DFT results

crystal & case & theory & remark & result \\
\hline
gaseous CH2CHCHCH2 & partial pressure 10 Pa in 100 Pa of N$_{2}$ & unimolecular rate theory on PBE0-D3(BJ) & the same calculation in ωB97M-V missed its lab check on main-group rates; faster routes may be missing & log₁₀ k$_{uni}$,tot (s⁻¹), upper bound for one-step decomposition at T = 100 °C -38.3; log₁₀ k$_{uni}$,tot (s⁻¹), upper bound for one-step decomposition at T = 200 °C -26.5; log₁₀ k$_{uni}$,tot (s⁻¹), upper bound for one-step decomposition at T = 300 °C -18.8; log₁₀ k$_{uni}$,tot (s⁻¹), upper bound for one-step decomposition at T = 400 °C -13.4; lower bound on decomposition temperature T$_{dec}$, defined by a total one-step unimolecular rate of 0.01 s⁻¹ 785 °C \\
gaseous C2H4 & 10 Pa in 100 Pa of N2 & unimolecular rate theory on r2SCAN-D4//PBE0-D3(BJ) & the same calculation in ωB97M-V missed its lab check on main-group rates; faster routes may be missing & log₁₀ k$_{uni}$,tot (s⁻¹), upper bound for one-step decomposition at T = 100 °C -45.9; log₁₀ k$_{uni}$,tot (s⁻¹), upper bound for one-step decomposition at T = 200 °C -33.1; log₁₀ k$_{uni}$,tot (s⁻¹), upper bound for one-step decomposition at T = 300 °C -24.9; log₁₀ k$_{uni}$,tot (s⁻¹), upper bound for one-step decomposition at T = 400 °C -19.1 \\
gaseous CF2O & partial pressure 10 Pa in 100 Pa of N$_{2}$ & unimolecular rate theory on PBE0-D3(BJ) & the same calculation in ωB97M-V missed its lab check on main-group rates & log₁₀ k$_{uni}$,tot (s⁻¹), upper bound for one-step decomposition at T = 100 °C -57.1; log₁₀ k$_{uni}$,tot (s⁻¹), upper bound for one-step decomposition at T = 200 °C -42.4; log₁₀ k$_{uni}$,tot (s⁻¹), upper bound for one-step decomposition at T = 300 °C -32.9; log₁₀ k$_{uni}$,tot (s⁻¹), upper bound for one-step decomposition at T = 400 °C -26.2 \\
gaseous RhI3 & partial pressure 10 Pa in 100 Pa of N$_{2}$ & unimolecular rate theory on r2SCAN-D4//PBE0-D3(BJ) & the same calculation in ωB97M-V missed its lab check on main-group rates; the fastest channel needs a change of spin, so may be far slower; a ground state's spin is unsure & log₁₀ k$_{uni}$,tot (s⁻¹), upper bound for one-step decomposition at T = 100 °C -11.5; log₁₀ k$_{uni}$,tot (s⁻¹), upper bound for one-step decomposition at T = 200 °C -6.7; log₁₀ k$_{uni}$,tot (s⁻¹), upper bound for one-step decomposition at T = 300 °C -3.7; log₁₀ k$_{uni}$,tot (s⁻¹), upper bound for one-step decomposition at T = 400 °C -1.6; lower bound on decomposition temperature T$_{dec}$, defined by a total one-step unimolecular rate of 0.01 s⁻¹ 380 °C \\